First-principles data

compound & space group & theory & result \\
\hline
rhombohedral K$_{3}$Y$_{3}$SnS$_{8}$ & R$\bar{3}$m, rhombohedral & r2SCAN+rVV10 & field gradient Vzz (Sn) -0.75 ×10²¹ V/m²; field gradient's asymmetry (Sn) 0.00 \\
hexagonal Ba$_{2}$Au$_{2}$AsP & P$\bar{6}$m2, hexagonal & r2SCAN+rVV10 & field gradient Vzz (Ba) -3.93 ×10²¹ V/m²; field gradient's asymmetry (Ba) 0.00; quadrupole coupling size (Ba) 22.4 MHz; highest NQR line (Ba) 11.2 MHz; field gradient Vzz (As) -17.0 ×10²¹ V/m²; field gradient's asymmetry (As) 0.00 \\
C10H12N2NiO6S2 & P-1 & r2SCAN+rVV10 & field gradient Vzz (N) -6.96 ×10²¹ V/m²; field gradient's asymmetry (N) 0.20; quadrupole coupling size (N) 3.44 MHz; highest NQR line (N) 2.75 MHz; field gradient Vzz (Ni) -5.81 ×10²¹ V/m²; field gradient's asymmetry (Ni) 0.12 \\
monoclinic AcNpO$_{4}$ & C2/c, monoclinic & r2SCAN+U & field gradient Vzz (Ac) -17.2 ×10²¹ V/m²; field gradient's asymmetry (Ac) 0.13 \\
tetragonal TaAl$_{3}$ & I4/mmm, tetragonal & r²SCAN & field gradient Vzz (Ta) -10.8 ×10²¹ V/m²; field gradient's asymmetry (Ta) 0.00; quadrupole coupling size (Ta) 828 MHz; highest NQR line (Ta) 177 MHz \\
orthorhombic La$_{5}$IrIn$_{2}$ & Pbam, orthorhombic & r²SCAN & field gradient Vzz (In) 4.50 ×10²¹ V/m²; field gradient's asymmetry (In) 0.99; quadrupole coupling size (In) 84.1 MHz; highest NQR line (In) 12.8 MHz \\
trigonal LaSc$_{3}$Al$_{8}$ & P3m1, trigonal & r²SCAN & field gradient Vzz (La) -2.73 ×10²¹ V/m²; field gradient's asymmetry (La) 0.00; quadrupole coupling size (La) 13.6 MHz; highest NQR line (La) 2.91 MHz \\
cubic Fr$_{2}$LiYBr$_{6}$ & Fm$\bar{3}$m, cubic & r2SCAN+rVV10 & field gradient Vzz (Fr) 0.00 ×10²¹ V/m²; field gradient Vzz (Li) 0.00 ×10²¹ V/m²; field gradient Vzz (Y) 0.00 ×10²¹ V/m²; field gradient Vzz (Br) 10.6 ×10²¹ V/m²; field gradient's asymmetry (Br) 0.00; quadrupole coupling size (Br) 79.2 MHz \\